Computed values

Compound & Space group & System & Functional & Result \\
\hline
CdZnTe2 & I-42d & - & DFT-r2SCAN & D$_{calc}$ 5.64 g cm⁻³; E$_{compound}$ − E$_{competing}$ phases 4 meV per atom; cohesive energy 2.33 eV/atom \\
InHf2ZrS6 & Cm & (0001) surface & r²SCAN+rVV10 & γ$_{surf}$ 0.16 J/m^2 \\
GaKTe$_2$ & I4/mcm, no. 140 & - & DFT-r2SCAN & enthalpy of formation -0.85 eV/atom \\
Cs9Sc20S32 & P-3m1 & - & r²SCAN+rVV10 & Wulff-shape surface energy Σγ_hkl A$_{hkl}$/ΣA_hkl 0.32 J/m^2; Wulff area ratio A$_{hkl}$/A$_{total}$ for the dominant form 57 %; equilibrium crystal shape (ECS) flatness 3.23; crystal elongation from the Wulff construction 1; particle sphericity from the Wulff construction 0.70; energy of formation for a particle 5 nanometres in size -1.982 eV/atom \\